Computed values

When KLiSi2O5 [P21] is calculated with r²SCAN, the rms vibrational amplitude of potassium along a single axis at T = 298 K is 0.148 Å, the rms vibrational amplitude of lithium along a single axis at T = 298 K is 0.109 Å, the rms vibrational amplitude of silicon along a single axis at T = 298 K is 0.081 Å and the rms vibrational amplitude of oxygen along a single axis at T = 298 K is 0.106 Å.

When C₃H₅N₉ [P1̄] is calculated with r²SCAN+rVV10, the rms vibrational amplitude of carbon along a single axis at T = 298 K is 0.142 Å, the rms vibrational amplitude of hydrogen along a single axis at T = 298 K is 0.203 Å and the rms vibrational amplitude of nitrogen along a single axis at T = 298 K is 0.166 Å.

When melilite-type La₂Be₂GeO₇ is calculated with r²SCAN, the rms vibrational amplitude of lanthanum along a single axis at T = 298 K is 0.066 Å, the rms vibrational amplitude of beryllium along a single axis at T = 298 K is 0.075 Å, the rms vibrational amplitude of germanium along a single axis at T = 298 K is 0.058 Å and the rms vibrational amplitude of oxygen along a single axis at T = 298 K is 0.078 Å.

We ran r²SCAN on ErPdTl [P6̄2m] and found that its rms vibrational amplitude of erbium along a single axis at T = 298 K is 0.098 Å, its rms vibrational amplitude of palladium along a single axis at T = 298 K is 0.100 Å and its rms vibrational amplitude of thallium along a single axis at T = 298 K is 0.095 Å.

When PrBi₂O₄Cl [P4/mmm] is calculated with r²SCAN, the rms vibrational amplitude of praseodymium along a single axis at T = 298 K is 0.079 Å, the rms vibrational amplitude of bismuth along a single axis at T = 298 K is 0.081 Å, the rms vibrational amplitude of oxygen along a single axis at T = 298 K is 0.088 Å and the rms vibrational amplitude of chlorine along a single axis at T = 298 K is 0.145 Å.

When HfB₂O₅ [P2₁/c] is calculated with r²SCAN, the rms vibrational amplitude of hafnium along a single axis at T = 298 K is 0.049 Å, the rms vibrational amplitude of boron along a single axis at T = 298 K is 0.056 Å and the rms vibrational amplitude of oxygen along a single axis at T = 298 K is 0.061 Å.

We ran r²SCAN+rVV10 on BaTeS3 [Pnma] and found that its rms vibrational amplitude of barium along a single axis at T = 298 K is 0.131 Å, its rms vibrational amplitude of tellurium along a single axis at T = 298 K is 0.108 Å and its rms vibrational amplitude of sulfur along a single axis at T = 298 K is 0.134 Å.

We ran r²SCAN on ordered ZnSe₀.₇₅S₀.₂₅ [R3m] and found that its rms vibrational amplitude of zinc along a single axis at T = 298 K is 0.110 Å, its rms vibrational amplitude of selenium along a single axis at T = 298 K is 0.096 Å and its rms vibrational amplitude of sulfur along a single axis at T = 298 K is 0.093 Å.

When MnCrO₃ [P1̄] is calculated with r²SCAN+U, the rms vibrational amplitude of manganese along a single axis at T = 298 K is 0.060 Å, the rms vibrational amplitude of chromium along a single axis at T = 298 K is 0.055 Å and the rms vibrational amplitude of oxygen along a single axis at T = 298 K is 0.068 Å.

We ran r²SCAN on Ca₄Al₆O₁₂Te [I4̄3m] and found that its rms vibrational amplitude of calcium along a single axis at T = 298 K is 0.119 Å, its rms vibrational amplitude of aluminum along a single axis at T = 298 K is 0.084 Å, its rms vibrational amplitude of oxygen along a single axis at T = 298 K is 0.116 Å and its rms vibrational amplitude of tellurium along a single axis at T = 298 K is 0.138 Å.

When NiPtIrO₆ [P3̄1c] is calculated with r²SCAN+U, the rms vibrational amplitude of nickel along a single axis at T = 298 K is 0.070 Å, the rms vibrational amplitude of platinum along a single axis at T = 298 K is 0.054 Å, the rms vibrational amplitude of iridium along a single axis at T = 298 K is 0.055 Å and the rms vibrational amplitude of oxygen along a single axis at T = 298 K is 0.073 Å.

We ran r²SCAN on CrAsSe [P2₁3] and found that its rms vibrational amplitude of chromium along a single axis at T = 298 K is 0.071 Å, its rms vibrational amplitude of arsenic along a single axis at T = 298 K is 0.074 Å and its rms vibrational amplitude of selenium along a single axis at T = 298 K is 0.073 Å.

We ran r²SCAN on Zn₂SiO₅ [Imm2] and found that its rms vibrational amplitude of zinc along a single axis at T = 298 K is 0.091 Å, its rms vibrational amplitude of silicon along a single axis at T = 298 K is 0.077 Å and its rms vibrational amplitude of oxygen along a single axis at T = 298 K is 0.108 Å.

When Ba₂CuZn₂P₃ [P6₃/mmc] is calculated with r²SCAN, the rms vibrational amplitude of barium along a single axis at T = 298 K is 0.092 Å, the rms vibrational amplitude of copper along a single axis at T = 298 K is 0.096 Å, the rms vibrational amplitude of zinc along a single axis at T = 298 K is 0.101 Å and the rms vibrational amplitude of phosphorus along a single axis at T = 298 K is 0.086 Å.

When EuCuSF [P4/nmm] is calculated with r²SCAN, the rms vibrational amplitude of europium along a single axis at T = 298 K is 0.087 Å, the rms vibrational amplitude of copper along a single axis at T = 298 K is 0.137 Å, the rms vibrational amplitude of sulfur along a single axis at T = 298 K is 0.094 Å and the rms vibrational amplitude of fluorine along a single axis at T = 298 K is 0.097 Å.

We ran r²SCAN on MnFeB₂ [Amm2] and found that its rms vibrational amplitude of manganese along a single axis at T = 298 K is 0.051 Å, its rms vibrational amplitude of iron along a single axis at T = 298 K is 0.053 Å and its rms vibrational amplitude of boron along a single axis at T = 298 K is 0.062 Å.

We ran r²SCAN on BiCd2SbO6 [R3] and found that its rms vibrational amplitude of bismuth along a single axis at T = 298 K is 0.080 Å, its rms vibrational amplitude of cadmium along a single axis at T = 298 K is 0.090 Å, its rms vibrational amplitude of antimony along a single axis at T = 298 K is 0.064 Å and its rms vibrational amplitude of oxygen along a single axis at T = 298 K is 0.095 Å.

We ran r²SCAN on Mg₂Pt [I4/mcm] and found that its rms vibrational amplitude of magnesium along a single axis at T = 298 K is 0.103 Å and its rms vibrational amplitude of platinum along a single axis at T = 298 K is 0.082 Å.

When Nowotny–Juza lithium zinc phosphide is calculated with r²SCAN, the rms vibrational amplitude of lithium along a single axis at T = 298 K is 0.114 Å, the rms vibrational amplitude of zinc along a single axis at T = 298 K is 0.090 Å and the rms vibrational amplitude of phosphorus along a single axis at T = 298 K is 0.076 Å.

When Sr₂Cu₂ZnO₂S₂ [I4/mmm] is calculated with r²SCAN, the rms vibrational amplitude of strontium along a single axis at T = 298 K is 0.086 Å, the rms vibrational amplitude of copper along a single axis at T = 298 K is 0.146 Å, the rms vibrational amplitude of zinc along a single axis at T = 298 K is 0.102 Å, the rms vibrational amplitude of oxygen along a single axis at T = 298 K is 0.091 Å and the rms vibrational amplitude of sulfur along a single axis at T = 298 K is 0.095 Å.

We ran r²SCAN+U on CoF2 [Fm-3m] and found that its rms vibrational amplitude of cobalt along a single axis at T = 298 K is 0.076 Å and its rms vibrational amplitude of fluorine along a single axis at T = 298 K is 0.099 Å.

When spinel Lu₂CdS₄ is calculated with r²SCAN, the rms vibrational amplitude of lutetium along a single axis at T = 298 K is 0.095 Å, the rms vibrational amplitude of cadmium along a single axis at T = 298 K is 0.106 Å and the rms vibrational amplitude of sulfur along a single axis at T = 298 K is 0.095 Å.

When AgCuCrF₆ [C2/c] is calculated with r²SCAN+U, the rms vibrational amplitude of silver along a single axis at T = 298 K is 0.128 Å, the rms vibrational amplitude of copper along a single axis at T = 298 K is 0.118 Å, the rms vibrational amplitude of chromium along a single axis at T = 298 K is 0.109 Å and the rms vibrational amplitude of fluorine along a single axis at T = 298 K is 0.143 Å.

When MnPtSe₄ [C2/m] is calculated with r²SCAN+rVV10, the rms vibrational amplitude of manganese along a single axis at T = 298 K is 0.099 Å, the rms vibrational amplitude of platinum along a single axis at T = 298 K is 0.086 Å and the rms vibrational amplitude of selenium along a single axis at T = 298 K is 0.098 Å.